Simulation summary

Within r2SCAN meta-GGA, an O atom (bonded to 1 In, 1 Ga and 1 Zn; 3.21 Å from the defect) at an O vacancy holding one H (charge +1; as H on metal; the missing O was bonded to 2 Ga and 1 Zn; nearest metals Ga at 1.8 Å, Zn at 1.8 Å, Ga at 2.9 Å, Zn at 3.8 Å and Ga at 3.9 Å) in non-crystalline InGaZnO4 (remark: not checked against measurements; a learned potential made the glass; without the cell's charged background, about 0.2 eV higher per unit of positive charge; with the core hole its sign may differ) is found to have an initial-state O 1s core-level shift (CLS) from the mean O binding energy in the defect-free film of 0.08 eV and an initial-state contribution to the O 1s binding energy shift, referenced to the same atom with no defect present of 0.26 eV.
Within LAK on r²SCAN geometries, a Ga atom (bonded to 4 O; 3.30 Å from the defect) (the higher in coupling of 2 such) at an O vacancy (charge +2; the missing O was bonded to 4 Ga; nearest metals Ga at 2.1 Å, Ga at 2.1 Å, Ga at 2.1 Å, Ga at 2.2 Å and Ga at 3.3 Å) in a-InGaO (In:Ga = 1:2) (remark: such values missed their lab check; a learned potential made the glass; the sign means little, as η is near 1) is found to have a ⁷¹Ga C_Q of 8.2 MHz.
the reaction RuH(PF3)2* → Ru(PF3)2* + H* on Ru(0001) was studied in harmonic transition-state theory on r²SCAN+rVV10//rev-vdW-DF2 (remark: the same calculation in rev-vdW-DF2 missed its lab check on barriers; a bond is so stretched that an adsorbate may be little more than its pieces; a ligand is bound by another atom than usual), where its base-10 logarithm of the forward reaction rate constant in s⁻¹ at 200 °C equals 9.1, its base-10 logarithm of the forward reaction rate constant in s⁻¹ at 300 °C equals 9.7 and its base-10 logarithm of the forward reaction rate constant in s⁻¹ at 400 °C equals 10.2.
N migration by the interstitial mechanism in CuAl2 [I4/mcm] was studied in r2SCAN meta-GGA (remark: not checked against measurements), where its 3D migration energy barrier Em without zero-point correction equals 2.75 eV and its zero-point-corrected energy barrier to three-dimensional migration equals 2.72 eV.
O in place of one Al atom 4.9 Å below the Al/Sc-terminated Al3Sc(111) surface (O relaxes off the site) was studied in r²SCAN+rVV10 on rescaled rev-vdW-DF2 geometries (remark: the same calculation in rev-vdW-DF2 missed its lab check on pure metals), where its E_f(O_Al) referenced to H2O(g) − H2(g) and solid Al equals 0.42 eV.
Within transition-state theory on rev-vdW-DF2//r²SCAN+rVV10 (no better than guessing on published processes), the initial uptake of HfCl4 after the inhibitor butyl(dimethylamino)dimethylsilane (100 Pa; a full layer wherever it stays) on clean W(110) vs. a-Si3N4 bearing 4.3 NH2/nm² and 4.3 NH/nm² (p_precursor = 10 Pa) (remark: this method missed its lab check on sticking probabilities; first steps on ideal surfaces, not a film's selectivity; one patch of a glass that a learned potential made; the limits are for a further step that takes 1 s or no time; the slab has a lower form; this approach missed its lab check on selectivity; uptake on Si3N4 may be too high; uptake on W(110) is rough) is found to have a minimum log10 ratio of the uptake rate on W(110) to that on Si3N4 at 150 °C of -2.6, a minimum log10 ratio of the uptake rate on W(110) to that on Si3N4 at 250 °C of -5.5, a minimum log10 ratio of the uptake rate on W(110) to that on Si3N4 at 350 °C of -7.5, an orders of magnitude by which uptake on W(110) is faster than on Si3N4 at 150 °C, upper limit of -0.3, an orders of magnitude by which uptake on W(110) is faster than on Si3N4 at 250 °C, upper limit of -1.0 and an orders of magnitude by which uptake on W(110) is faster than on Si3N4 at 350 °C, upper limit of -1.4.
Within r²SCAN + T-matrix and Boltzmann transport, a substitutional Mo impurity at the Hf site (Mo_Hf) in monoclinic hafnium oxide (charge state +2, free-carrier scattering neglected, directionally averaged) (remark: this method missed its lab check on dopants that give free carriers; the defect's scattering is probably a little low; the host's anharmonic force constants fit less well than usual) is found to have a lattice thermal conductivity at 300 K for a defect concentration of 1 × 10¹⁷ cm⁻³ of 13.0 W/m-K, a κL at 300 K with 1 × 10¹⁸ defects/cm³ of 13.0 W/m-K, a κ_lat(300 K) at a defect concentration of 1×10¹⁹ cm⁻³ of 12.9 W/m-K, a kph (300 K, defect conc. 1e20 cm⁻³) of 11.7 W/m-K and a lattice thermal conductivity (LTC) with 1 × 10^21 defects/cm^3 at T = 300 K of 7.45 W/m-K.
Within r²SCAN+rVV10, the reaction Ru(tmm)(CO)3 → Ru(tmm)(CO)2* + CO (Ru(tmm)(CO)3 = tricarbonyl(trimethylenemethane)ruthenium) at a full inhibitor layer of trimethoxy(propyl)silane (bound by Si(nPr)(OMe)3 + H* → SiC5H13O2* + CH4O; 2.0 per nm²), less one molecule per cell, on a-WO3 surface (4.1 OH nm⁻²) representing the native oxide of tungsten (1.46 nm² of surface per supercell) (remark: not checked against measurements; one patch of a glass that a learned potential made) is found to have a ΔE_rxn (separated reactants → separated products) of 1.14 eV.
Within harmonic transition-state theory on optB88-vdW//rev-vdW-DF2, HCO* → CH* + O* on the Si-terminated tetragonal MoSi2(112) surface (remark: the same calculation in rev-vdW-DF2 missed its lab check on barriers; the surface itself rearranges) is found to have a log10 kb (s⁻¹ per site, unit coverages) at 300 °C of -6.5.
A substitutional Cr impurity at the Ga site (Cr_Ga) in β-gallium oxide (Ga_oct site, q = 0, total spin moment 3 μB per defect, 1×10²⁰ defects cm⁻³) was studied in HSE06 (partly with r²SCAN force constants) + T-matrix and Boltzmann transport (remark: the same calculation in r2SCAN missed its lab check; leaves out scattering by the defect's spin or reorientation; the longest shear waves are probably too slow), where its average mass-only phonon-defect scattering rate at 1 THz equals 0.0050 ns⁻¹.
Within r²SCAN+rVV10//rev-vdW-DF2, the reaction WO2F2* → WOF2* + O* on W(110) (remark: the same calculation in rev-vdW-DF2 missed its lab check) is found to have an ETS − EIS, with the adsorbed reactant as initial state of 0.26 eV and a transition-state level on the energy profile, with the gas-phase reactant as zero of -4.08 eV.
Within rev-vdW-DF2, solid TiBr4 (molecular crystal, space group Pa-3, 8 formula units per primitive cell) (remark: this method missed its lab check on differences between like compounds; this functional's sublimation energies depend on the pseudopotentials) is found to have an electronic energy change on sublimation (no vibrational terms) of 63.9 kJ/mol, a sublimation enthalpy ΔH_sub at 298 K of 59.0 kJ/mol, an energy required to separate the crystal into isolated molecules frozen at their crystal geometry of 63.9 kJ/mol and a negative of the intramolecular strain energy in the crystal of 0.0 kJ/mol.
Within r2SCAN meta-GGA, Mn at the coincidence interface of Mo(110) with bcc Ta(110) (one solute atom per 0.63 nm², matched at 9:8 surface cells, rotated by 19.5°, Ta strained by 1.1% and 1.1%) (remark: this method missed its lab check; an idealized interface, with no sites tried inside the Ta; an atom of the conductor has entered the other material) is found to have a solute-induced change in the work of separation per solute atom in the Rice-Wang model, solute on the Mo side after fracture (negative = embrittling) of -1.00 eV and a W_sep(segregated) − W_sep(clean), solute on the Mo free surface of -0.25 J m⁻².
the aqueous cleavage of the Y-O bond of YCl2(H2O)-OY(OH)2(H2O) (a cluster model of Y2O3) by HF (3 further explicit waters, etchant at 1 mol/L, a path on which the metal first binds the new group) was studied in PBE0-D3(BJ)/SMD//B3LYP-D4 (remark: this method missed its lab check; the change with temperature is unreliable; the metal has fewer neighbors than in many solids, so may react far more easily than its film; the metal may hold too few waters; ωB97M-V's barriers on metals are below measured ones; forms with a further bridge, which can be much lower, were left out), where its log10 of the reaction rate per bond in 1/s from the Eyring equation at 80 °C with 1 M etchant equals 7.4.
Within HSE06 on r²SCAN geometries, an In atom (bonded to 6 O; 3.68 Å from the defect) at interstitial H (charge -1; as a hydroxyl; nearest metals In at 2.4 Å, In at 2.5 Å, In at 2.9 Å, Ga at 2.9 Å and Ga at 3.3 Å) in amorphous indium gallium zinc oxide with an atomic ratio of In:Ga:Zn = 3:1:1 (remark: such values missed their lab check, which had only other elements; a learned potential made the glass; metals trap two of the electrons, and in HSE06 such forms are almost never as stable as charge +1) is found to have a ¹¹⁵In quadrupole coupling C_Q (eQV_zz/h) of -401 MHz.
Within r²SCAN+rVV10//rev-vdW-DF2, CH3CNCH3(ads) → CH3CNCH2(ads) + H(ads) on RhAl(110) with mixed Al/Rh termination (remark: not checked against measurements) is found to have a reaction energy with each species adsorbed separately of 0.67 eV.
Within r2SCAN meta-GGA, a substitutional chlorine impurity (Cl_O) in amorphous In-Ga-Zn-O of composition In:Ga:Zn = 1:3:2 (O site originally coordinated by two Ga at 1.84 and 1.85 Å and one Zn at 1.99 Å) (remark: a learned potential made the glass; not checked against measurements; one site in one model) is found to have an energy of reaction of ½Cl2 with the oxygen vacancy of charge 0 to give a filled site of charge +1 (Fermi level at the bottom of the conduction band, negative if energetically favourable) of -1.88 eV and an energy of reaction of ½Cl2 with the oxygen vacancy of charge +2 to give a filled site of charge +1 (Fermi level at the bottom of the conduction band, negative if energetically favourable) of -2.17 eV.
Lu-doped wurtzite Al0.67Sc0.33N with Lu on 4.17% of cation sites (stress-free, one Al30Sc16Lu2N48 SQS, homogeneous ferroelectric reversal along the path through the layered-hexagonal nonpolar reference) was studied in DFT-LDA (remark: the same calculation in r2SCAN+rVV10 missed its lab check; real films switch at far lower fields), where its Ec,int from the path's maximum slope, forward direction equals 7.5 MV/cm and its backward-switching intrinsic Ec, from the steepest gradient of the energy–polarization path equals 7.8 MV/cm.
The reaction Ge2H6(g) → Ge2H5* + H* (dissociative adsorption) at the two atoms of one dimer (bare Ge and bare Ge) on otherwise H-saturated Si(001)(2×1) (slab model with a 2.36 nm² lateral cell) was studied in transition-state theory on HSE06-D3(BJ)//r²SCAN+rVV10 (remark: r2SCAN+rVV10 missed its lab check on barriers), where its lg(k/s⁻¹), adsorbed state → TS, at 800 °C equals 9.7 and its lg(k/s⁻¹), adsorbed state → TS, at 1000 °C equals 10.2.
A substitutional vanadium impurity at the Ga site in gallium phosphide (charge-neutral, N↑ − N↓ = 2) was studied in HSE06 hybrid DFT (remark: from a small supercell, whose images affect the defect strongly), where its V self-force constant (same in all directions) equals 13.1 eV/Å².
Within ωB97X-D3(BJ), the product-side complex on the gas-phase ligand-exchange pathway from TiCl4 + AlH(CH3)2 to TiHCl3 + Al(CH3)2Cl (S = 0) is found to have a S_rel (298 K, 1 bar, separated reactants as zero) of -157.7 J/(mol K), a d(Cl–Al) of the additional bond between the reactants of 2.30 Å, a Cl–Al Mayer BO (additional inter-reactant bond) of 0.57 and an overall charge on the first reactant's atoms by Hirshfeld (stockholder) partitioning of -0.01 e.
Ni on C's site in C [Fd-3m] (charge -1, 3 unpaired electrons, no free-carrier scattering, 1e20 defects/cm³) was studied in HSE06 (partly with r²SCAN force constants) + T-matrix and Boltzmann transport (remark: the same calculation in r2SCAN missed its lab check on dopants that give free carriers; leaves out scattering by the defect's spin or reorientation; from a small supercell, whose images affect the defect strongly), where its lattice thermal conductivity reduction at 300 K equals 74 % and its increase in inverse thermal conductivity at 300 K equals 1.1 m K/kW.
SiCl3OH on the Si-terminated (110) surface of Mo5Si3 was studied in r²SCAN+rVV10//rev-vdW-DF2 (remark: the same calculation in rev-vdW-DF2 missed its lab check), where its surface binding energy of the adsorbate, Eb (negative if bound) equals -0.50 eV and its formation energy relative to H2O(g), SiH4(g), HCl(g) and H2(g) equals -3.99 eV.
The reaction Cl* + H* → HCl(g) (recombinative desorption; both atoms leave one Si atom) with both atoms from the first of two neighbouring top atoms that aren't dimerised (SiH-Cl and SiH-H) on otherwise H-covered Si(001)-2×1 under +3.0% in-plane strain (slab model with a 2.51 nm² lateral cell) was studied in ωB97M-V//r²SCAN+rVV10 with a CCSD(T) cluster correction (remark: r2SCAN+rVV10 missed its lab check on barriers), where its activation energy equals 3.00 eV and its reverse reaction barrier relative to the adsorbed product state equals 0.54 eV.
Within rev-vdW-DF2, SiH3I on Si-terminated C54-TiSi2(111) (remark: a pose with a barely broken bond is lower; some starts fell apart, so it may be short-lived) is found to have an internal Si-H bond length of the adsorbate of 1.49 Å and an internal Si-I bond length of the adsorbate of 2.47 Å.
Within ωB97X-D3(BJ), an intermediate in the gas-phase ligand-exchange reaction RhCl(PF3)2 + BH3 → RhH(PF3)2 + BH2Cl (singlet spin state, old bonds retained alongside the new) is found to have a S_rel (298 K, 1 bar, separated reactants as zero) of -152.6 J/(mol K), a d(Rh–B) of the additional bond between the reactants of 2.43 Å, a Rh–B Mayer BO (additional inter-reactant bond) of 0.23 and an overall charge on the first reactant's atoms by Hirshfeld (stockholder) partitioning of 0.20 e.
Within r2SCAN meta-GGA, H interstitial near the interfaces of HfO2 on SiO2 on Si(001) (6.5 Å from interface 1 into the Si, upper Si(001)–SiO2 interface, q = +1: bonded to 2 Si, q = -1: bonded to 1 Si) (remark: one site in one model; its depth differs with its charge; the same calculation in HSE06 missed its lab check) is found to have an effective correlation energy U_eff at charge state 0 of -0.07 eV.
The jump of one solute Ir atom into a neighboring Ta vacancy in Ta [Im-3m] (2.86 Å jump with fractional vector 0.5, 0.5, 0.5) was studied in r²SCAN + a wind-force scattering model (remark: this method missed its lab check; its sign is often wrong in transition metals), where its wind effective valence times resistivity, K, with the current parallel to the atomic jump (negative sign for a wind force along the electron flow) equals 67 uOhm cm.
Interstitial H adjacent to an O-on-N antisite defect (H_i–O_N) in disilicon dinitride oxide [Cmc2_1] (charge -1, spin 1/2, about C1 symmetry, nucleus: Si with 1 O at 1.63 Å and 3 N at 1.73 Å, 4.99 Å from the atom with the most spin) was studied in DD-PBE0 on HSE06 geometries (remark: this charge is never the stable one), where its Voronoi spin population of the atom equals 0.009 electrons.
Within ωB97M-V//ωB97X-D3(BJ), the gas-phase dissociation GeH2(OMe)⁻ → GeH2 + OCH3⁻ (remark: not checked against measurements) is found to have a dissociation energy at 0 K of 2.91 eV.
Y-doped wurtzite Al0.75Sc0.25N with Y on 8.33% of cation sites ((0001) thin film under +3% biaxial strain, one quasirandom Al32Sc12Y4N48 supercell, monodomain state) was studied in DFT (PBEsol) (remark: the same calculation in r2SCAN+rVV10 missed its lab check), where its out-of-plane d33,f of a substrate-clamped film equals 25.61 pm/V.
Within r²SCAN+rVV10//rev-vdW-DF2, the reaction CHNH* → CH* + NH* on Cu(111) (remark: not checked against measurements) is found to have a reaction energy with each species adsorbed separately of 0.63 eV.